Hf4GeSi (P4/mcc), Zr-on-Hf substitution (Zr_Hf), sublattice concentration 1/16
functional: PET-OMat-S (machine-learned potential)
substitution energy: -0.09 eV

BaMgPt2Al (I-4m2), Fe substituting for Pt, 1 in 10
functional: DFT (PBEsol)
substitution energy: 2.98 eV

monoclinic indium niobate, Al-on-In substitution (Al_In), sublattice concentration 1/4
functional: DFT-LDA
remark: doubtful: it includes the strain energy of another functional's geometry
substitution energy: -3.32 eV

AlPt4Sc2Si3 (P-4m2), Ge-on-Si substitution (Ge_Si) (8-fold site), sublattice concentration 1/12
functional: DFT (PBEsol)
substitution energy: 0.49 eV

Sc8As3SeS4 (R-3m), Te-on-S substitution (Te_S) (site 1 of 2), sublattice concentration 1/8
functional: r2SCAN+SOC
substitution energy: 2.38 eV

Ca2CuO3 (dicalcium cuprate) (Immm), Mg-on-Cu substitution (Mg_Cu), sublattice concentration 1/5
functional: SOGGA
remark: doubtful: it includes the strain energy of another functional's geometry
substitution energy: -2.51 eV

MoZrSe3Te (P3m1), P-on-Se substitution (P_Se) (site 3 of 3), sublattice concentration 1/12
functional: LAK
remark: doubtful: it includes the strain energy of another functional's geometry
substitution energy: 1.37 eV

Ga2NiFe (P4/mmm), Zn-on-Ga substitution (Zn_Ga), sublattice concentration 1/16
functional: vdW-DF2
remark: doubtful: it includes the strain energy of another functional's geometry
substitution energy: -0.15 eV

MoTaS3Te (Pm), N-on-S substitution (N_S) (site 1 of 6), sublattice concentration 1/12
functional: r2SCAN+D3(BJ)
substitution energy: 2.10 eV

Mo3WS2Te6 (Pm), Bi-on-Mo substitution (Bi_Mo) (site 3 of 3), sublattice concentration 1/6
functional: MACE-MPA-0 (machine-learned potential)
remark: doubtful: it includes the strain energy of another functional's geometry
substitution energy: 1.74 eV

Ga5Rh6Sc (C2/m), Ge-on-Ga substitution (Ge_Ga) (site 3 of 3), sublattice concentration 1/15
functional: vdW-DF2
remark: doubtful: it includes the strain energy of another functional's geometry
substitution energy: 1.08 eV

AuYLaSi3 (Fmmm), Zn-on-Au substitution (Zn_Au), sublattice concentration 1/4
functional: DFT (PBEsol)
substitution energy: 0.91 eV

ZrAuCu (P-6m2), Li substituting for Cu, 1 in 12
functional: PET-OMat-S (machine-learned potential)
substitution energy: 0.02 eV

GaZn2Ir4Ti (P4/mmm), Hf-on-Ti substitution (Hf_Ti), sublattice concentration 1/4
functional: r2SCAN+SOC
remark: doubtful: it includes the strain energy of another functional's geometry
substitution energy: 0.01 eV

NaNb3O8 (sodium triniobate) (Pmmn), N-on-O substitution (N_O) (site 4 of 5), sublattice concentration 1/32
functional: DFT (PBEsol)
substitution energy: 4.92 eV

Bi2SnPd6 (Cm), Al-on-Sn substitution (Al_Sn), sublattice concentration 1/4
functional: r2SCAN meta-GGA
substitution energy: -0.47 eV